Crystal & System & Theory & ∠(forming bond, bond to LG) [deg] \\
\hline
transition state in the aqueous oxidation of the Si-Si bond of SiH2(SiH3)-SiH3 (a cluster model of silicon) by H2SO5 & 3 further explicit waters, etchant at 1 mol/L, its parts already together, one-step oxidation; at this point: 2 Si-O bonds form, Si-Si breaks, O-O breaks and 2 H transfers & B3LYP-D4/C-PCM & 43 \\